DFT (PBEsol) predicts that Bi at a substitutional site (Bi_V) in V in Im-3m, cubic (1 in 32) has a DOS near EF (about ±0.4 eV) of 1.428 states/eV per atom.
WC predicts that the (10-10) surface plane of intermetallic Ru2RhAl3 in P-3m1, trigonal (14.6 Å film) has an E_vac − EF of 4.38 eV.